DFT results

SiO2 [P21/c], -3% biaxial strain in the (001) plane by GAM → calculated E_gap 5.66 eV; vs experiment: unstrained SiO2 (quartz, P3121): band gap 9.0 eV (approximate)
Mo4Co2NiPt [Pmm2] by DFT-HSE06 → calculated E_gap 0.00 eV